Computed values

Within r²SCAN, KPaN$_2$ (R$\bar{3}$m, no. 166) is found to have a formation energy of -1.41 eV per atom.
Pr$_3$Al$_4$AmO$_{12}$ (C2, no. 5) was studied in r²SCAN, where its formation energy equals -3.49 eV per atom.